Simulation summary

According to r2SCAN, the (001) surface of ScTiCo2Si2 (P21/m) has an electron work function of 3.22 eV.
At the PBEsol level, hexagonal CaRh3Ga2(30-31) surface (P6/mmm) shows an electron work function of 4.17 eV.
According to r2SCAN, orthorhombic Pt5Zn3(110) surface (Cmmm) has an electron work function of 5.04 eV.
According to r2SCAN, L10 CuAu(101) surface has an electron work function of 4.97 eV.
According to r2SCAN, cubic MgIrSn(110) surface (F-43m) has an electron work function of 4.14 eV.
At the r2SCAN level, monoclinic OsIrSiP3(010) surface (Pm) shows an electron work function of 4.93 eV.
At the r2SCAN level, hexagonal ScNbCoAl3(21-30) surface (P63mc) shows an electron work function of 3.98 eV.
At the r2SCAN level, hexagonal TiWC2(10-10) surface (P63/mmc) shows an electron work function of 5.18 eV.
According to r²SCAN+rVV10, the (-111) surface of Rh5Bi8 (P-1) has an electron work function of 4.03 eV.
According to r2SCAN, monoclinic Ta2Se3(10-1) surface (P21/m) has an electron work function of 4.56 eV.
According to r2SCAN, the (131) surface of Ca3IrN (Cmcm) has an electron work function of 2.48 eV.
According to r2SCAN, orthorhombic TaRhPt(001) surface (Pnma) has an electron work function of 4.72 eV.
At the r2SCAN level, the (210) surface of Zr5Pt2In4 (Pbam) shows an electron work function of 4.09 eV.
At the r2SCAN level, the (001) surface of LaB3N (I4/mmm) shows an electron work function of 3.42 eV.
At the PBEsol level, tetragonal La5ON4(001) surface (I4/m) shows an electron work function of 1.52 eV.
According to r2SCAN, trigonal Ta4Pt2C3(0001) surface (P-3m1) has an electron work function of 4.39 eV.